{"compound": "monoclinic HfO2", "system": "W–vacancy defect pair (W_Hf–Vac_O), on the O site with 4 Hf neighbours at a mean 2.20 Å, net spin 2 μB at charge +2 and 1 μB at charge +1, in a metastable form at charge +2", "method": "r²SCAN", "remark": "the host also self-traps holes; such barriers missed their lab check, and real ones can be far lower", "hole capture barrier Eb (classical, CCD, initial charge state q = +1) [eV]": 0.50, "Marcus barrier for hole capture in charge state +1 [eV]": 0.41}
{"compound": "alpha-quartz SiO2", "system": "P–O defect pair (P_Si–O_i), net spin 0 μB at charge +1 and 1 μB at charge 0, in a metastable form at charge 0", "method": "HSE06", "remark": "a lower electronic state was found; one vibration describes it poorly; from an extrapolated curve; such barriers missed their lab check, and real ones can be far lower", "classical electron capture barrier at charge +1 from the configuration coordinate diagram [eV]": 0.00, "Eb (Marcus), electron capture, q = +1 [eV]": 0.02, "Marcus barrier for hole capture in charge state 0 [eV]": 0.15}
{"compound": "wurtzite GaN", "space_group": "P6_3mc, no. 186", "system": "Ca–Mn defect pair (Ca_Ga–Mn_Ga), net spin 3 μB at charge 0 and 4 μB at charge -1", "method": "r²SCAN", "remark": "from an extrapolated curve; such barriers missed their lab check, and real ones can be far lower", "hole capture barrier Eb (classical, CCD, initial charge state q = -1) [eV]": 0.34}
{"compound": "beta-Ga2O3", "system": "vacancy–H defect pair (Vac_Ga–H_i), on the Ga site with 4 O neighbours at a mean 1.84 Å, net spin 1 μB at charge -1 and 0 μB at charge -2, in a metastable form at charge -1", "method": "DD-r2SCAN", "remark": "the host also self-traps holes; from an extrapolated curve; such barriers missed their lab check, and real ones can be far lower", "hole capture barrier Eb (classical, CCD, initial charge state q = -2) [eV]": 0.22}
{"compound": "3C-GaP", "system": "Si replacing P, net spin 1 μB at charge 0 and 0 μB at charge -1", "method": "HSE06", "remark": "from an extrapolated curve; such barriers missed their lab check, and real ones can be far lower", "hole capture barrier Eb (classical, CCD, initial charge state q = -1) [eV]": 0.02, "Marcus barrier for hole capture in charge state -1 [eV]": 0.01}
{"compound": "wurtzite AlN", "system": "Pd replacing Al, net spin 2 μB at charge -1 and 1 μB at charge -2", "method": "DD-r2SCAN", "remark": "from an extrapolated curve; such barriers missed their lab check, and real ones can be far lower", "classical electron capture barrier at charge -1 from the configuration coordinate diagram [eV]": 1.69}
{"compound": "zircon-type ZrSiO4", "system": "Zr vacancy defect, net spin 1 μB at charge -3 and 0 μB at charge -4", "method": "r²SCAN", "remark": "one charge is never the lowest (negative U); the carrier changes its orbital on the way; from an extrapolated curve; such barriers missed their lab check, and real ones can be far lower", "hole capture barrier Eb (classical, CCD, initial charge state q = -4) [eV]": 0.24}
{"compound": "diamond cubic Si", "space_group": "Fd-3m", "system": "Au on Si's site next to Sn on Si's site, net spin 1 μB at charge 0 and 0 μB at charge -1", "method": "DD-r2SCAN", "remark": "from an extrapolated curve; such barriers missed their lab check, and real ones can be far lower", "classical electron capture barrier at charge 0 from the configuration coordinate diagram [eV]": 0.13, "hole capture barrier Eb (classical, CCD, initial charge state q = -1) [eV]": 0.81}
{"compound": "beta-SiC", "system": "Zn replacing Si, net spin 3 μB at charge +1 and 2 μB at charge 0", "method": "HISS", "remark": "the carrier changes its orbital on the way; from an extrapolated curve; such barriers missed their lab check, and real ones can be far lower", "classical electron capture barrier at charge +1 from the configuration coordinate diagram [eV]": 1.69, "hole capture barrier Eb (classical, CCD, initial charge state q = 0) [eV]": 0.02}
{"compound": "rhombohedral perovskite LaAlO3", "system": "La vacancy defect, net spin 1 μB at charge -2 and 0 μB at charge -3", "method": "HISS", "remark": "such barriers missed their lab check, and real ones can be far lower", "classical electron capture barrier at charge -2 from the configuration coordinate diagram [eV]": 2.36}
{"compound": "α-quartz GeO2", "space_group": "P3121", "system": "vacancy of O, net spin 1 μB at charge +1 and 0 μB at charge 0, in a metastable form at charge 0", "method": "r²SCAN", "remark": "one charge is never the lowest (negative U); such barriers missed their lab check, and real ones can be far lower", "classical electron capture barrier at charge +1 from the configuration coordinate diagram [eV]": 0.04, "Eb (Marcus), electron capture, q = +1 [eV]": 0.02, "hole capture barrier Eb (classical, CCD, initial charge state q = 0) [eV]": 0.57, "Marcus barrier for hole capture in charge state 0 [eV]": 0.46}
{"compound": "rutile SnO2", "system": "Ag replacing Sn, net spin 2 μB at charge -1 and 1 μB at charge -2", "method": "HISS", "remark": "such barriers missed their lab check, and real ones can be far lower", "classical electron capture barrier at charge -1 from the configuration coordinate diagram [eV]": 0.00, "Eb (Marcus), electron capture, q = -1 [eV]": 0.00, "hole capture barrier Eb (classical, CCD, initial charge state q = -2) [eV]": 1.57, "Marcus barrier for hole capture in charge state -2 [eV]": 1.18}
{"compound": "beta-Si3N4", "system": "Ge–H defect pair (Ge_Si–H_i), net spin 0 μB at charge +1 and 1 μB at charge 0", "method": "HISS", "remark": "it has rearranged away from the named sites; one charge is never the lowest (negative U); one vibration describes it poorly; such barriers missed their lab check, and real ones can be far lower", "hole capture barrier Eb (classical, CCD, initial charge state q = 0) [eV]": 0.52}
{"compound": "B1 MgO", "system": "Ga replacing Mg, net spin 0 μB at charge +1 and 1 μB at charge 0", "method": "r²SCAN", "remark": "one charge is never the lowest (negative U); from an extrapolated curve; such barriers missed their lab check, and real ones can be far lower", "classical electron capture barrier at charge +1 from the configuration coordinate diagram [eV]": 0.13, "Eb (Marcus), electron capture, q = +1 [eV]": 0.15, "Marcus barrier for hole capture in charge state 0 [eV]": 2.01}
{"compound": "zincblende GaAs", "space_group": "F-43m, no. 216", "system": "F replacing As, net spin 0 μB at charge +2 and 1 μB at charge +1", "method": "HSE06", "remark": "one charge is never the lowest (negative U); from an extrapolated curve; such barriers missed their lab check, and real ones can be far lower", "hole capture barrier Eb (classical, CCD, initial charge state q = +1) [eV]": 0.03}
{"compound": "B4 ZnO", "system": "Au replacing Zn, net spin 0 μB at charge +1 and 1 μB at charge 0", "method": "r²SCAN", "remark": "one vibration describes it poorly; from an extrapolated curve; such barriers missed their lab check, and real ones can be far lower", "hole capture barrier Eb (classical, CCD, initial charge state q = 0) [eV]": 0.19}
{"compound": "anatase TiO2", "system": "Ti vacancy defect, net spin 2 μB at charge 0 and 1 μB at charge -1, in a metastable form at charge -1", "method": "DD-r2SCAN", "remark": "one charge is never the lowest (negative U); from an extrapolated curve; such barriers missed their lab check, and real ones can be far lower", "classical electron capture barrier at charge 0 from the configuration coordinate diagram [eV]": 0.01, "Eb (Marcus), electron capture, q = 0 [eV]": 0.00}
{"compound": "zincblende AlAs", "space_group": "F-43m, no. 216", "system": "Al-on-As antisite defect, net spin 2 μB at charge +2 and 3 μB at charge +1", "method": "r²SCAN", "remark": "one charge is never the lowest (negative U); one charge would lose its carrier to a band; such barriers missed their lab check, and real ones can be far lower", "hole capture barrier Eb (classical, CCD, initial charge state q = +1) [eV]": 0.18}
{"compound": "indium gallium zinc oxide InGaZnO4", "space_group": "P2/m, no. 10", "system": "Li–F defect pair (Li_Zn–F_i), with its cations ordered, net spin 2 μB at charge 0 and 1 μB at charge -1", "method": "DD-r2SCAN", "remark": "the same atoms are lower as another defect; the carrier changes its orbital on the way; from an extrapolated curve; such barriers missed their lab check, and real ones can be far lower", "classical electron capture barrier at charge 0 from the configuration coordinate diagram [eV]": 0.10, "Eb (Marcus), electron capture, q = 0 [eV]": 0.22, "hole capture barrier Eb (classical, CCD, initial charge state q = -1) [eV]": 0.02, "Marcus barrier for hole capture in charge state -1 [eV]": 0.00}
{"compound": "zincblende ZnS", "space_group": "F-43m, no. 216", "system": "S vacancy defect, net spin 1 μB at charge -1 and 0 μB at charge -2", "method": "HSE06", "remark": "such barriers missed their lab check, and real ones can be far lower", "classical electron capture barrier at charge -1 from the configuration coordinate diagram [eV]": 0.05, "Eb (Marcus), electron capture, q = -1 [eV]": 0.05}
{"compound": "hafnium zirconium oxide HfZrO4", "space_group": "Pc, no. 7", "system": "Sc–vacancy defect pair (Sc_Hf–Vac_O), on the O site with 2 Hf + 2 Zr neighbours at a mean 2.19 Å, net spin 1 μB at charge -2 and 0 μB at charge -3, in a metastable form at charge -3", "method": "DD-r2SCAN", "remark": "the pair isn't bound at some charges; such barriers missed their lab check, and real ones can be far lower", "classical electron capture barrier at charge -2 from the configuration coordinate diagram [eV]": 0.04, "Eb (Marcus), electron capture, q = -2 [eV]": 0.05}
{"compound": "m-ZrO2", "system": "Mn replacing Zr, net spin 4 μB at charge -1 and 5 μB at charge -2", "method": "DD-r2SCAN", "remark": "from an extrapolated curve; such barriers missed their lab check, and real ones can be far lower", "classical electron capture barrier at charge -1 from the configuration coordinate diagram [eV]": 0.30}
{"compound": "alpha-Al2O3", "system": "F–vacancy defect pair (F_O–Vac_O), net spin 0 μB at charge +1 and 1 μB at charge 0, in a metastable form at charge +1", "method": "r²SCAN", "remark": "from an extrapolated curve; such barriers missed their lab check, and real ones can be far lower", "classical electron capture barrier at charge +1 from the configuration coordinate diagram [eV]": 0.03, "Eb (Marcus), electron capture, q = +1 [eV]": 0.02}
{"compound": "diamond-cubic Ge", "system": "Bi–P defect pair (Bi_Ge–P_Ge), net spin 1 μB at charge +1 and 0 μB at charge 0", "method": "r²SCAN", "remark": "one charge is never the lowest (negative U); it has rearranged away from the named sites; one vibration describes it poorly; such barriers missed their lab check, and real ones can be far lower", "hole capture barrier Eb (classical, CCD, initial charge state q = 0) [eV]": 0.12}
{"compound": "CuAu-I ordered InGaAs2", "space_group": "P-4m2", "system": "Re on Ga's site, net spin 1 μB at charge +1 and 0 μB at charge 0", "method": "DD-r2SCAN", "remark": "such barriers missed their lab check, and real ones can be far lower", "classical electron capture barrier at charge +1 from the configuration coordinate diagram [eV]": 0.05, "Eb (Marcus), electron capture, q = +1 [eV]": 0.05, "hole capture barrier Eb (classical, CCD, initial charge state q = 0) [eV]": 0.63, "Marcus barrier for hole capture in charge state 0 [eV]": 0.56}
{"compound": "zincblende ZnSe", "space_group": "F-43m, no. 216", "system": "Cr replacing Zn, net spin 3 μB at charge +1 and 4 μB at charge 0", "method": "HISS", "remark": "such barriers missed their lab check, and real ones can be far lower", "hole capture barrier Eb (classical, CCD, initial charge state q = 0) [eV]": 0.00, "Marcus barrier for hole capture in charge state 0 [eV]": 0.00}
{"compound": "sinoite (Si2N2O)", "system": "Fe replacing Si, net spin 4 μB at charge 0 and 5 μB at charge -1", "method": "r²SCAN", "remark": "from an extrapolated curve; such barriers missed their lab check, and real ones can be far lower", "hole capture barrier Eb (classical, CCD, initial charge state q = -1) [eV]": 0.07}
{"compound": "diamond (C)", "system": "Si–H defect pair (Si_C–H_i), net spin 1 μB at charge 0 and 0 μB at charge -1, in a metastable form at charge -1", "method": "r²SCAN", "remark": "the pair isn't bound at some charges; such barriers missed their lab check, and real ones can be far lower", "classical electron capture barrier at charge 0 from the configuration coordinate diagram [eV]": 1.64, "Eb (Marcus), electron capture, q = 0 [eV]": 1.69}
{"compound": "zincblende BN", "system": "C replacing N, net spin 0 μB at charge +1 and 1 μB at charge 0", "method": "HSE06", "remark": "from an extrapolated curve; such barriers missed their lab check, and real ones can be far lower", "hole capture barrier Eb (classical, CCD, initial charge state q = 0) [eV]": 0.06, "Marcus barrier for hole capture in charge state 0 [eV]": 0.08}
{"compound": "hafnon (HfSiO4)", "system": "Cu replacing Hf, net spin 3 μB at charge 0 and 2 μB at charge -1", "method": "HSE06", "remark": "the same atoms are lower as another defect; the spin is unsure; from an extrapolated curve; such barriers missed their lab check, and real ones can be far lower", "hole capture barrier Eb (classical, CCD, initial charge state q = -1) [eV]": 0.00}
{"compound": "antiferrodistortive SrTiO3", "system": "Ru replacing Ti, net spin 1 μB at charge -1 and 0 μB at charge -2", "method": "r²SCAN", "remark": "the carrier changes its orbital on the way; depends on the cell's size; may include a distortion of the host itself; from an extrapolated curve; such barriers missed their lab check, and real ones can be far lower", "hole capture barrier Eb (classical, CCD, initial charge state q = -2) [eV]": 1.03}